DFT results

At the PBEsol ΔSCF on r2SCAN geometries level, the Nᵢ–S_Si complex in c-silicon (charge +1, atom: S with 3 Si at 2.30 to 2.33 Å, part of the defect) (remark: such values missed their lab check, which had only other elements; one k-point can split like atoms by about 0.3 eV; less sure, as charge may have moved towards the hole) shows a S 2p XPS chemical shift vs. S on the Si site (q = 0) of 0.44 eV.
According to r2SCAN ΔSCF, the v_S–Cl_S complex in 2H-tungsten disulfide (2H polytype, at the measured lattice, charge +1, atom: S with 3 W at 2.39 to 2.41 Å, 3.1 Å from the defect) (remark: such values missed their lab check, which had only other elements) has a binding-energy shift of the S 2p photoemission peak from its position in the defect-free material of 0.53 eV, a S 2p initial-state CLS vs. defect-free bulk of 0.56 eV and a screening contribution to the S 2p binding-energy shift with respect to the pristine crystal of -0.03 eV.
According to HSE06 ΔSCF on r2SCAN geometries, the v_S–v_Mo complex in 2H-molybdenum disulphide in P6₃/mmc (2H polytype, at the measured lattice, charge 0, atom: S with 2 Mo at 2.35 to 2.36 Å, 2.5 Å from the defect) (remark: such values missed their lab check, which had only other elements) has a binding-energy shift of the S 2p photoemission peak from its position in the defect-free material of -1.13 eV.
At the r2SCAN ΔSCF level, the S_O–As_Si complex in α-quartz silica (charge -1, atom: S with 1 Si at 2.08 Å and 1 As at 2.28 Å, part of the defect) (remark: such values missed their lab check, which had only other elements) shows a S 2p XPS chemical shift vs. S on the O site (q = 0) of -1.49 eV, a S 2p initial-state CLS vs. S_O (q = 0) of -1.07 eV and a final-state relaxation contribution to the S 2p BE shift (reference: S on the O sublattice at charge 0) of -0.42 eV.